Computed values

(11-20)-oriented Al2AsIn3N4 surface (space group R3m), d_slab = 5.3 Å / r²SCAN / γ_surf: 1.15 J m-2